First-principles data

VNiGa(101̄0) in P6₃/mmc, 10.7-Å-thick slab / HSE / theoretical band gap: 0.00 eV
Ti₃Zn₂O, film with its surfaces parallel to the (001) planes, ~8 Å thick, indexed on the ordered crystal's axes, outermost Ti replaced by Zr / HISS / theoretical band gap: 0.00 eV
BeSiP₂ in Pmn2₁ / DFT-LDA / theoretical band gap: 0.24 eV
Rb₂LiCrI₆, film with its surfaces parallel to the (101̄0) planes, ~14 Å thick, indexed on the ordered crystal's axes, outermost I replaced by Cl / GGA-PBEsol / theoretical band gap: 1.24 eV
Y₆As₅Bi(010) in C2/m, 12.4-Å-thick slab / HSE / theoretical band gap: 0.00 eV
BaIn₃Bi(100) in I4mm, 7.3-Å-thick slab / HISS / theoretical band gap: 0.00 eV
ScCoCuIn in F4̄3m / HSE / theoretical band gap: 0.00 eV
InSnSe₃(001) in P1̄, 14.4-Å-thick slab / r²SCAN / theoretical band gap: 0.00 eV